Simulation summary

Calculations on hexagonal K2Si4O9 (P63/m) with diffusion Monte Carlo on cohesion (with LDA's fixed nodes) yield a cohesive energy E_coh from diffusion quantum Monte Carlo of 5.93 eV per atom.
Calculations on hexagonal LiSiB (P63mc) with diffusion Monte Carlo on cohesion (with LDA's fixed nodes) yield a cohesive energy E_coh from diffusion quantum Monte Carlo of 4.182 eV per atom.
Calculations on tetragonal BeAl2SiN4 (I-4) with diffusion Monte Carlo on cohesion (with LDA's fixed nodes) yield a cohesive energy E_coh from diffusion quantum Monte Carlo of 5.83 eV per atom.
With diffusion Monte Carlo on cohesion (with LDA's fixed nodes), we obtain for tetragonal Ba2TeSe2 (I4/mmm) a cohesive energy E_coh from diffusion quantum Monte Carlo of 4.07 eV per atom.
Calculations on Ba2MgC6O6N6 (R-3) with diffusion Monte Carlo on cohesion (with LDA's fixed nodes) yield a cohesive energy E_coh from diffusion quantum Monte Carlo of 5.87 eV per atom.
With diffusion Monte Carlo on cohesion (with LDA's fixed nodes), we obtain for CaAl2O4 (P21) a cohesive energy E_coh from diffusion quantum Monte Carlo of 6.21 eV per atom.
With diffusion Monte Carlo on cohesion (with LDA's fixed nodes), we obtain for monoclinic LiAlAs2O7 (C2) a cohesive energy E_coh from diffusion quantum Monte Carlo of 4.82 eV per atom.
Calculations on orthorhombic NaB3S5 (Pna21) with diffusion Monte Carlo on cohesion (with LDA's fixed nodes) yield a cohesive energy E_coh from diffusion quantum Monte Carlo of 4.47 eV per atom.
Calculations on trigonal LiNbO3 with diffusion Monte Carlo on cohesion (with LDA's fixed nodes) yield a cohesive energy E_coh from diffusion quantum Monte Carlo of 6.14 eV per atom.
Calculations on 2H-SiC (P63mc) with diffusion Monte Carlo on cohesion (with LDA's fixed nodes) yield a cohesive energy E_coh from diffusion quantum Monte Carlo of 6.48 eV per atom. Experimentally, SiC (phase not stated) has a cohesive energy of 6.15 eV per atom.
With diffusion Monte Carlo on cohesion (with LDA's fixed nodes), we obtain for Y2MgSe4 spinel a cohesive energy E_coh from diffusion quantum Monte Carlo of 4.94 eV per atom.
Calculations on rhombohedral Ca2AsI (R-3m) with diffusion Monte Carlo on cohesion (with LDA's fixed nodes) yield a cohesive energy E_coh from diffusion quantum Monte Carlo of 3.62 eV per atom.